Simulation summary

r2SCAN+rVV10 with HSE06 band edges gives Fm-3m Ag(111) on F-43m AlSb(110) (remark: this method failed a lab check: a barrier's change between two metals on one substrate) a φ_Bn of 1.03 eV and a φ_Bp of 0.527 eV. r2SCAN+rVV10 with HSE06 band edges predicts that LaScO3 (010) (orthorhombic perovskite structure) with a Ti (0001) overlayer has a φ_Bn of 1.92 eV. r2SCAN+rVV10 with HSE06 band edges predicts that P-6m2 TaN(11-20) on P212121 ZnO2H2(001) (remark: this method failed a lab check: a barrier's change between two metals on one substrate) has a φ_Bn of 0.442 eV and a φ_Bp of 4.48 eV. r2SCAN+rVV10 with HSE06 band edges predicts that ZrO2 (100) (polar orthorhombic hafnia structure) with a Ru (0001) overlayer has a φ_Bn of 1.72 eV. r2SCAN+rVV10 with HSE06 band edges gives Fm-3m Au(111) on P63/m Si3N4(0001), fit 2 (remark: this method failed a lab check: a barrier's change between two metals on one substrate) a φ_Bn of 4.59 eV and a φ_Bp of 1.20 eV. Experiment gives Au on Si3N4 (amorphous) a Schottky barrier for holes of 1.9 eV (film). r2SCAN with HSE06 band edges gives the FeGe/SiGe (001) contact a φ_Bn of 0.661 eV and a φ_Bp of 0.374 eV. r2SCAN+rVV10 with HSE06 band edges predicts that the Au (110) [Fm-3m]/CdSiAs2 (101) [I-42d] contact (remark: this method failed a lab check: a barrier's change between two metals on one substrate) has a φ_Bn of 0.981 eV and a φ_Bp of 0.472 eV. r2SCAN+rVV10 with HSE06 band edges gives the Mo3Ge (111) [Pm-3n]/SrZnO2 (001) [Pnma] contact (remark: this method failed a lab check: a barrier's change between two metals on one substrate) a φ_Bn of 1.15 eV and a φ_Bp of 2.71 eV. r2SCAN+rVV10 with HSE06 band edges predicts that the SrPd5 (10-10) [P6/mmm]/Cu2ZnSiTe4 (001) [I-42m] contact (remark: this method failed a lab check: a barrier's change between two metals on one substrate) has a φ_Bn of 0.632 eV and a φ_Bp of 0.246 eV. r2SCAN+rVV10 with HSE06 band edges predicts that the Nb (110) [Im-3m]/BaZnOS (010) [Cmcm] contact (remark: this method failed a lab check: a barrier's change between two metals on one substrate) has a φ_Bn of 0.500 eV and a φ_Bp of 2.88 eV. r2SCAN+rVV10 with HSE06 band edges predicts that the TaSi2 (10-11) [P6_422]/Ca2Ge (001) [Pnma] contact (remark: this method failed a lab check: a barrier's change between two metals on one substrate) has a φ_Bn of 0.344 eV and a φ_Bp of 0.351 eV. r2SCAN+rVV10 with HSE06 band edges gives the Co2Si (001) [Pnma]/HgCdO2 (11-1) [C2/m] contact (remark: this method failed a lab check: a barrier's change between two metals on one substrate) a φ_Bn of 0.185 eV and a φ_Bp of 1.67 eV.